First-principles data

Compound, System, Method, Remark, Energy relative to the wurtzite phase [meV per formula unit]
"zinc blende AlN doped with Hf on 12.5% of cation sites, charge-compensated by cation vacancies on 4.17% of cation sites", "stress-free, one quasi-random Al40Hf6N48 cell", HSE06 on r²SCAN+rVV10 geometries, not checked against measurements, 95.4
Lu-doped zinc-blende Al0.67Sc0.33N (2.08% of cations replaced), "stress-free, one quasi-random Al31Sc16LuN48 cell", r²SCAN+rVV10, not checked against measurements, 110.4
"Ca/Si co-substituted GaN in the layered hexagonal phase, kept flat, with cation-site fractions of 12.5% and 12.5%, respectively", "stress-free, one quasi-random Ga36Ca6Si6N48 cell", r²SCAN+rVV10, not checked against measurements, 414.9
"Ca/Ta co-substituted AlN in the layered hexagonal phase, kept flat, with cation-site fractions of 16.7% and 8.33%, respectively", "stress-free, one quasi-random Al36Ca8Ta4N48 cell", PBEsol, not checked against measurements, 159.9
"Mg-substituted ZnO in the layered hexagonal phase, kept flat, with Mg at 33.3% cation-site occupancy", "stress-free, one quasi-random Zn32Mg16O48 cell", r²SCAN+rVV10, not checked against measurements, 42.2
"Sc-substituted AlN in the layered hexagonal phase, kept flat, with Sc at 12.5% cation-site occupancy", "stress-free, one quasi-random Al42Sc6N48 cell", r²SCAN+rVV10, not checked against measurements, 154.9
layered h-Al0.75Sc0.25N (constrained flat) doped with 8.33 cat.% Zn and with O on 8.33% of the anion sites, "stress-free, one quasi-random Al32Sc12Zn4N44O4 cell", r2SCAN, not checked against measurements, 142.1
"In-substituted Al0.75Sc0.25N in the layered hexagonal phase, kept flat, with In at 2.08% cation-site occupancy", "stress-free, one quasi-random Al35Sc12InN48 cell", PBEsol, not checked against measurements, 87.6